Crystal, Space group, System, Method, ¹¹B quadrupolar coupling constant CQ [MHz], Voronoi spin population of the atom [electrons]
BN, F-43m, "vacancy-carbon pair (v_B–C_B), charge +1, spin 3/2, about Cs symmetry, nucleus: B with 4 N at 1.53 to 1.58 Å, 1.53 Å from the atom with the most spin", r²SCAN on HSE06 geometries, 0.31, -0.007